Crystal	System	Theory	Remark	Result
AlSb (F-43m) at 6.25% S occupancy of the Sb site (1.1×10²¹ S atoms per cm³)	periodic dopant array, charge state q = 0, cell fixed to the undoped r2SCAN+rVV10 lattice, no SOC	r2SCAN	not checked against measurements; its carriers are neither clearly free nor bound; the conduction band edge is ill-defined	conduction band edge shift ΔE<sub>c</sub> on doping (lowest split level) -0.179 eV; unfolding weight of the lowest-energy CBM sublevel 52 %; conduction band edge shift ΔE<sub>c</sub> on doping (second-lowest split level) 0.056 eV; spectral weight (split conduction band edge, 2nd-lowest level) 40 %
hexagonal 2H-WS<sub>2</sub> (P63/mmc) with W sites 4.17% occupied by Mn (7.7×10²⁰ dopants/cm³)	bulk van der Waals crystal, ordered neutral dopants, lattice fixed at undoped-host r2SCAN+rVV10 values, mm2 (C2v) site, without spin-orbit coupling	TASK on r2SCAN+rVV10 geometries	not checked against measurements; another form is close in energy, and other methods may prefer it	shift of the lowest majority-spin component of the split CBM relative to the undoped CBM 0.032 eV; fraction of the majority-spin conduction-band-edge spectral weight in the lowest of its split levels 64 %; dopant-induced energy shift of the second-lowest level arising from conduction-band-edge splitting in the majority-spin channel 0.197 eV; spectral weight of the second-lowest level into which the conduction band edge splits, majority spin 24 %
Be-doped GaAlAs<sub>2</sub> (P-4m2, 1.4×10²¹ cm⁻³, 12.5% of Ga sites substituted)	ordered alloy supercell, periodic charge-neutral doping, pristine r2SCAN lattice constants, SOC not included	TASK on r2SCAN geometries	not checked against measurements	conduction band edge shift ΔE<sub>c</sub> on doping (lowest split level) 0.072 eV; unfolding weight of the lowest-energy CBM sublevel 50 %; conduction band edge shift ΔE<sub>c</sub> on doping (second-lowest split level) 0.308 eV; spectral weight (split conduction band edge, 2nd-lowest level) 45 %
bulk InSb (F-43m) in which 6.25% of the antimony sites are occupied by oxygen (impurity density 9.0×10²⁰ cm⁻³)	periodic dopant array, charge state q = 0, cell fixed to the undoped r2SCAN+rVV10 lattice, no SOC	r2SCAN	not checked against measurements; its carriers are neither clearly free nor bound; the conduction band edge is ill-defined	conduction band edge shift ΔE<sub>c</sub> on doping (lowest split level) -1.088 eV; unfolding weight of the lowest-energy CBM sublevel 54 %; conduction band edge shift ΔE<sub>c</sub> on doping (second-lowest split level) 1.126 eV; spectral weight (split conduction band edge, 2nd-lowest level) 40 %
substitutionally doped 2H-WS<sub>2</sub> (P63/mmc, Te on S, site fraction 6.25%, N_Te = 2.3×10²¹ cm⁻³)	neutral dopants periodically arranged in the layered bulk, cell fixed to the undoped r2SCAN+rVV10 one, spin-orbit interaction omitted	LAK on r2SCAN+rVV10 geometries	not checked against measurements	conduction band edge shift ΔE<sub>c</sub> on doping (lowest split level) -0.100 eV; unfolding weight of the lowest-energy CBM sublevel 48 %; conduction band edge shift ΔE<sub>c</sub> on doping (second-lowest split level) -0.027 eV; spectral weight (split conduction band edge, 2nd-lowest level) 29 %; doping-induced shift of the third-lowest sublevel of the split conduction band edge 0.028 eV; spectral weight of the third-lowest level of the split bottom of the conduction band 18 %
2H-WS2 (P63/mmc) with F on 6.25% of the S sites (2.3×10²¹ cm⁻³)	bulk layered crystal, periodic array of neutral dopants, at the undoped r2SCAN+rVV10 lattice, site symmetry m, no spin-orbit coupling	r2SCAN on r2SCAN+rVV10 geometries	not checked against measurements; another form is close in energy, and other methods may prefer it	shift of the lowest majority-spin component of the split CBM relative to the undoped CBM -0.163 eV; fraction of the majority-spin conduction-band-edge spectral weight in the lowest of its split levels 32 %; dopant-induced energy shift of the second-lowest level arising from conduction-band-edge splitting in the majority-spin channel -0.005 eV; spectral weight of the second-lowest level into which the conduction band edge splits, majority spin 17 %; shift upon doping of the third-lowest split CB-edge level, spin-majority 0.145 eV; third-lowest split CB-edge level spectral weight, majority spin 16 %
4H-SiC (P63mc) doped with 7.6×10²⁰ cm⁻³ Be (1.56% of the C sublattice)	neutral dopants periodically arranged on quasi-cubic sites (4 Si neighbors, symmetry 3m), undoped lattice constants from r2SCAN, SOC omitted	TASK on r2SCAN geometries	not checked against measurements; another form is close in energy, and other methods may prefer it	doping-induced shift ΔE of the lowest sublevel of the split CB edge for minority-spin electrons 0.024 eV; minority-spin spectral weight of the lowest CBM sublevel 62 %; shift of the second-lowest minority-spin CBM-derived level upon doping 0.176 eV; minority-spin spectral weight of the second-lowest CBM sublevel 28 %
bulk SiGe (F-43m) in which 1.56% of the germanium sites are occupied by selenium (impurity density 3.7×10²⁰ cm⁻³)	ordered alloy supercell, periodic charge-neutral doping, pristine r2SCAN lattice constants, SOC not included	TASK on r2SCAN geometries	not checked against measurements; its carriers are neither clearly free nor bound; the conduction band edge is ill-defined	conduction band edge shift ΔE<sub>c</sub> on doping (lowest split level) -0.263 eV; unfolding weight of the lowest-energy CBM sublevel 39 %; conduction band edge shift ΔE<sub>c</sub> on doping (second-lowest split level) 0.022 eV; spectral weight (split conduction band edge, 2nd-lowest level) 28 %; doping-induced shift of the third-lowest sublevel of the split conduction band edge 0.183 eV; spectral weight of the third-lowest level of the split bottom of the conduction band 31 %
HfS2 (P-3m1) with Nb on 4.17% of the Hf sites (6.2×10²⁰ cm⁻³)	bulk layered crystal, periodic array of neutral dopants, at the undoped r2SCAN+rVV10 lattice, site symmetry 2/m, no spin-orbit coupling	LAK on r2SCAN+rVV10 geometries	not checked against measurements; another form is close in energy, and other methods may prefer it	shift of the lowest majority-spin component of the split CBM relative to the undoped CBM -0.296 eV; fraction of the majority-spin conduction-band-edge spectral weight in the lowest of its split levels 30 %; dopant-induced energy shift of the second-lowest level arising from conduction-band-edge splitting in the majority-spin channel 0.064 eV; spectral weight of the second-lowest level into which the conduction band edge splits, majority spin 47 %